monoclinic zirconium titanate [P2_1, #4], applied [010]–[001] shear of +1.12%
functional: PET-OMAD-S (machine-learned potential)
energy relative to the unstrained cell: 0.303 meV/atom
shear stress: 0.889 GPa

CdGa4Sb4Se [R3m], +1.6% biaxial strain in the (0001) plane, other dimensions held
functional: N12
energy relative to the unstrained cell: 4.682 meV/atom
mean in-plane stress, positive in tension: 1.783 GPa

trigonal AlGa7Se5S3 [P3m1, #156], applied [1-100]–[11-20] shear of +6.75%
functional: PET-OMat-S+D3(BJ) (machine-learned potential)
energy relative to the unstrained cell: 11.90 meV/atom
shear stress: 2.380 GPa

rhombohedral Zr5Si4 [R-3m, #166], +1.5% (0001) biaxial strain
functional: PET-OMAD-S (machine-learned potential)
energy relative to the unstrained cell: 2.770 meV/atom
mean in-plane stress, positive in tension: 1.318 GPa